DFT results

Formula, Theory, Remark, Smallest bond length between I of the adsorbate and Ni of the surface [Å], Smallest bond length between Si of the adsorbate and Ni of the surface [Å], Smallest bond length between H of the adsorbate and Ni of the surface [Å], Largest I-Si bond length inside the adsorbate [Å], d(Si–H) in the adsorbate [Å]
"SiHI3 adsorption on Ni-terminated δ-Ni2Si(100), axes ordered b < a < c", rev-vdW-DF2, "some starts fell apart, so it may be short-lived", 2.57, 2.16, 1.52, 2.79, 1.90